DFT results

Crystal	Space group	Case	Functional	Result
Ca3AsBr3	Pm-3m	-	the Bethe-Salpeter equation (on r²SCAN's bands)	binding energy of the lowest singlet exciton by the Bethe-Salpeter equation 0.218 eV; height of the first bright exciton above the lowest singlet 7 meV; separation of the lowest singlet from the first that isn't dark 7 meV; total oscillator strength of the first bright exciton 0.83 per nm³; best-polarised oscillator strength of the first bright exciton 0.8 per nm³
LiCa₂Pd₂	#71	compare: mixture	LDA	volume in LDA 19.87 Å³ per atom; formation energy in LDA -0.619 eV per atom
Sr₃Hg₁₁Te₂	#166	wavelength: 633, thickness: 10	r²SCAN+rVV10	least plasma energy over polarisations 0.45 eV; ratio of the second-greatest to the greatest of the three principal plasma energies 1; reflectance at 633 nm 63 %; plasmonic quality −ε1/ε2 at 633 nm 0.41; lightness L* 80; redness a* 4
CsPb(CO₃)F	#187	-	r2SCAN	electronic permittivity by r2SCAN 3.16